Computed values

| formula | theory | remark | result |
|---|---|---|---|
| amorphous Al60Si40 oxide | DFT (r2SCAN) | a learned potential made the glass | formation energy per atom -3.014 eV per atom |
| glassy zinc tin gallium oxide (Sn/(Zn+Sn+Ga) = 0.35, Ga/(Zn+Sn+Ga) = 0.17) | r2SCAN+rVV10 | a learned potential made the glass | density 5.969 g cm⁻³; tensile modulus 106 GPa; mean number of nearest neighbours around a cation 4.87; average bond length 2.004 Å; formation energy per atom -1.73 eV per atom |
| glassy Ag–As–S (5 at.% Ag, 37 at.% As and 58 at.% S) | DFT (r2SCAN) | a learned potential made the glass | static k value 11.4 |
| glassy LaScHfON (15.3 at.% La, 13.3 at.% Sc, 10.6 at.% Hf, 54.1 at.% O and 6.7 at.% N) | r2SCAN+rVV10 | a learned potential made the glass | density 6.329 g cm⁻³; tensile modulus 104 GPa; mean number of nearest neighbours around a cation 6.00; average bond length 2.262 Å; formation energy per atom -3.49 eV per atom |
| glassy SiBaON (29 at.% Si, 9.7 at.% Ba, 48.4 at.% O and 12.9 at.% N) | DFT (r2SCAN) | a learned potential made the glass | static k value 7.88 |
| amorphous In18Sb10Te72 | r2SCAN with HSE06's shift | a learned potential made the glass; this method failed a lab check: Tauc gap, between like materials | calculated optical band gap E$_g$ from the Tauc plot 0.739 eV |
| glassy HfAlMgON (32.1 at.% Hf, 3.9 at.% Al, 3.1 at.% Mg, 36.5 at.% O and 24.4 at.% N) | DFT (r2SCAN) | a learned potential made the glass | static k value 21.1 |
| glassy Ge–Se–S (14 at.% Ge, 72 at.% Se and 14 at.% S) | r2SCAN+rVV10 | a learned potential made the glass | density 3.900 g cm⁻³; tensile modulus 12.0 GPa; mean coordination 2.28; average bond length 2.336 Å; formation energy per atom -0.0392 eV per atom |
| glassy HfSiLaON (16.4 at.% Hf, 11.6 at.% Si, 9.3 at.% La, 48.3 at.% O and 14.4 at.% N) | DFT (r2SCAN) | a learned potential made the glass | static k value 17.4 |
| glassy SiAlON (23.8 at.% Si, 12.3 at.% Al, 59.4 at.% O and 4.5 at.% N) | r2SCAN+rVV10 | a learned potential made the glass | density 2.514 g cm⁻³; tensile modulus 95.3 GPa; mean number of nearest neighbours around a cation 4.09; average bond length 1.690 Å; formation energy per atom -2.86 eV per atom |
| glassy hafnium tantalum aluminum oxide (Ta/(Hf+Ta+Al) = 0.36, Al/(Hf+Ta+Al) = 0.11) | DFT (r2SCAN) | a learned potential made the glass | static k value 17.7 |
| glassy SiBON (33.8 at.% Si, 4.6 at.% B, 35.7 at.% O and 25.9 at.% N) | r2SCAN with HSE06's shift | a learned potential made the glass | calculated optical band gap E$_g$ from the Tauc plot 5.18 eV; RI at 633 nm 1.672 |
| glassy SiYAlON (15.3 at.% Si, 14.2 at.% Y, 9.8 at.% Al, 48.5 at.% O and 12.1 at.% N) | DFT (r2SCAN) | a learned potential made the glass | static k value 11.4 |
| glassy germanium titanium hafnium tellurium oxide (Ge$_{0.72}$Ti$_{0.12}$Hf$_{0.1}$Te$_{0.06}$O$_2$) | r2SCAN with HSE06's shift | a learned potential made the glass | calculated optical band gap E$_g$ from the Tauc plot 4.77 eV; RI at 633 nm 1.787 |
| glassy indium tungsten zinc oxide (W/(In+W+Zn) = 0.16, Zn/(In+W+Zn) = 0.13) | r2SCAN+rVV10 | a learned potential made the glass | density 6.847 g cm⁻³; tensile modulus 95.1 GPa; mean number of nearest neighbours around a cation 5.51; average bond length 2.100 Å; formation energy per atom -1.87 eV per atom |
| amorphous Si51Ti23Al21B5 oxide | r2SCAN with HSE06's shift | a learned potential made the glass | calculated optical band gap E$_g$ from the Tauc plot 4.69 eV; RI at 633 nm 1.643 |